Computed values

| compound | space group | functional | remark | harmonic mean of the directional hole effective masses [m_e] |
|---|---|---|---|---|
| orthorhombic SnZrO₃ | Amm2, no. 38 | LMBJ | - | 0.680 |
| orthorhombic ordered GaSCl₀.₅I₀.₅ | Pmm2, no. 25 | vdW-DF-C09 | doubtful | 0.440 |